First-principles data

compound & space group & system & theory & remark & energy of substitution [eV] \\
\hline
lithium niobite (LiNbO$_2$) & - & germanium-for-lithium substitution ($\mathrm{Ge_{Li}}$), 1 of 8 replaced & hybrid DFT (HSE06) & doubtful: it includes the strain energy of another functional's geometry & 7.58 \\
hexagonal Y$_5$Si$_3$ & P6$_3$/mcm & chromium-for-yttrium substitution ($\mathrm{Cr_{Y}}$) (15-fold site), 1 of 20 replaced & hybrid DFT (HSE06) & doubtful: it includes the strain energy of another functional's geometry & 1.94 \\
monoclinic MgCrO$_4$ & C2/m & nitrogen-for-oxygen substitution ($\mathrm{N_{O}}$) (site 3 of 5), 1 of 32 replaced & r2SCAN+rVV10 & - & 4.76 \\
tetragonal Pd$_7$SnP$_2$Te$_2$ & I4/mmm & arsenic-for-tellurium substitution ($\mathrm{As_{Te}}$), 1 of 4 replaced & mBEEF & doubtful: it includes the strain energy of another functional's geometry & 0.58 \\
HfTi2GeO8 & Pmm2 & F substituting for O (site 6 of 8), 1 in 32 & MS-B86bl & doubtful: it includes the strain energy of another functional's geometry & -0.13 \\
Ga2AlP2As & P3m1 & C substituting for P (site 3 of 4), 1 in 12 & PET-OMAD-S (machine-learned potential) & - & 2.68 \\
tetragonal Y$_4$SiGeS$_2$ & I$\bar{4}$m2 & bismuth-for-germanium substitution ($\mathrm{Bi_{Ge}}$), 1 of 4 replaced & hybrid DFT (HSE06) & doubtful: it includes the strain energy of another functional's geometry & 0.16 \\
monoclinic YbH$_2$O$_2$Cl & P2$_1$/m & fluorine-for-chlorine substitution ($\mathrm{F_{Cl}}$), 1 of 4 replaced & OFR2 & doubtful: it includes the strain energy of another functional's geometry & -1.74 \\